DFT results

hydroxylated monoclinic HfO2(-111), with 2.3 terminal OH and 2.3 bridging OH per nm², surface O atom (bonded to 3 Hf, and to Ta of the adsorbate; 1.3 Å below the adsorbate-free surface's top heavy atom) beside the adsorbed product of the step O-H* + Ta(NtBu)(NEt2)3 → O-Ta(NtBu)(NEt2)2* + HNEt2, coverage 0.76 per nm² / r2SCAN+rVV10 (remark: the product may have lower forms) / shortest bond length O-Hf 2.18 Å / longest bond length O-Hf 2.27 Å / bond length O-Ta (to the adsorbate) 2.16 Å